Computed values

compound	symmetry	functional	remark	result
YCuF5	C2/c, #15	hybrid DFT (HSE06)	-	calculated lowest direct bandgap 5.05 eV
Zr2FePdCu2In2	P-4m2, #115	r2SCAN with spin–orbit coupling	-	magnetic anisotropy constant K 0.064 MJ/m³; magnetocrystalline anisotropy (MCA) 0.054 meV per magnetic atom
CaSb2F12	P-1	r2SCAN+rVV10	-	bulk/shear modulus ratio 2.13; longitudinal sound velocity 2.85 km s⁻¹; sound velocity vT (shear mode) 1.53 km s⁻¹; Debye velocity 1.71 km s⁻¹; Debye temp. 210 K; minimum lattice thermal conductivity 0.56 W m-1 K-1
ScNbCo2	P4/mmm, #123	DFT (r2SCAN)	metallic, and in good metals electrons carry most of the heat	bulk/shear modulus ratio 1.90; longitudinal sound velocity 5.81 km s⁻¹; sound velocity vT (shear mode) 3.23 km s⁻¹; Debye velocity 3.59 km s⁻¹; Debye temp. 432 K; minimum lattice thermal conductivity 1.1 W m-1 K-1
W3MoSe6S2	P3m1	r2SCAN+rVV10 shifted to the HSE06 gap	-	static refractive index n(0) 3.48; electronic contribution to the dielectric constant 12.1; n(589 nm) 4.31; zero-frequency electronic birefringence Δn(0) 0.713; birefringence (λ = 589 nm) 1.484; direct absorption edge (α = 1 μm⁻¹) 1.85 eV
RuRh2Ga3	P-3m1, #164	DFT (r2SCAN)	-	ħω_p 4.89 eV; root mean square (RMS) electron velocity on the Fermi surface 7.67 ×10⁵ m/s; product of resistivity and mean free path 17.2 ×10⁻¹⁶ Ω m²; lowest Drude plasma frequency 4.23 eV; largest principal plasma frequency 5.19 eV; resistivity scaling figure of merit ρλ for the best axis 15.8 ×10⁻¹⁶ Ω m²
RuIr6Zn	P4/mmm, #123	DFT (r2SCAN)	-	(ρλ)_max (worst transport axis) 14.0 ×10⁻¹⁶ Ω m²
C3H3O3F4	C2/c, #15	r2SCAN+rVV10 shifted to the HSE06 gap	-	static refractive index n(0) 1.47; electronic contribution to the dielectric constant 2.16; n(589 nm) 1.48; zero-frequency electronic birefringence Δn(0) 0.026; birefringence (λ = 589 nm) 0.025; Abbe coefficient 77
Y4PtTe3	Cmmm, #65	r2SCAN+rVV10	-	average atomic basin volume of yttrium from Bader analysis 16.5 Å3; average atomic basin volume of platinum from Bader analysis 37.7 Å3; average atomic basin volume of tellurium from Bader analysis 40.8 Å3
RbCr3F9	P6/mmm, #191	r2SCAN+U	-	number of 4p electrons per rubidium atom in filled states 6.0; rubidium 4p band centre (filled states only, Fermi level at zero) -12.47 eV; number of 3d electrons per chromium atom in filled states 3.9; chromium 3d band centre (filled states only, Fermi level at zero) -4.35 eV; number of 2p electrons per fluorine atom in filled states 5.6; fluorine 2p band centre (filled states only, Fermi level at zero) -7.01 eV
Ti2WGa	P4/mmm	DFT (r2SCAN)	-	titanium 3d density of states at the Fermi energy per eV per titanium atom 0.60; tungsten 5d density of states at the Fermi energy per eV per tungsten atom 0.48; gallium 4s density of states at the Fermi energy per eV per gallium atom 0.010; gallium 4p density of states at the Fermi energy per eV per gallium atom 0.25
Na2SiN2	Pbcn	DFT (r2SCAN)	-	conduction-band effective mass 0.39 mₑ